Simulation summary

crystal & space group & theory & avg. Im ε_inter for λ from 800 to 2500 nm \\
\hline
ScAlGe (scandium aluminum germanide) & Cmcm & DFT (r2SCAN) & 26 \\
Ca2RhSi2 & C2/m & DFT (r2SCAN) & 20 \\
Mn2GaC (manganese gallium carbide) & R3m & DFT (r2SCAN) & 29 \\
Li2AuSn2 & I41/amd & DFT (r2SCAN) & 23 \\
Ti3Ni2Cu3 intermetallic & P-62m & DFT (r2SCAN) & 44 \\
HfPtAu intermetallic & P4/nmm & DFT (r2SCAN) & 7.1 \\
Sc3CuGe3 (scandium copper germanide) & C2/m & DFT (r2SCAN) & 32 \\
Ba2PtAu6Bi intermetallic & C2/m & DFT (r2SCAN) & 36 \\
InZr5S8 (indium zirconium sulfide) & C2/m & DFT (r2SCAN) & 20 \\
SrHfPt intermetallic & P4/nmm & DFT (r2SCAN) & 12 \\
Zr3Ru intermetallic & Cmcm & DFT (r2SCAN) & 48 \\
Pr12Re5C15 & P-62m & DFT (r2SCAN) & 12 \\
Nb6O13 & C2/m & DFT (r2SCAN) & 7.8 \\
MoNiRu intermetallic & P21/m & DFT (r2SCAN) & 69 \\
CaLa4Se5 (calcium lanthanum selenide) & I4/m & r²SCAN+rVV10 & 6.4 \\
Ca2PtAs2 (calcium platinum arsenide) & C2/m & DFT (r2SCAN) & 12 \\